First-principles data

DFT-PBEsol run on AlBaGaSe₄ (P4/nbm) finished: bulk modulus = 30 GPa
DFT-HSE06 run on Ba2RuRhPb2 (P-4m2) finished: bulk modulus = 35 GPa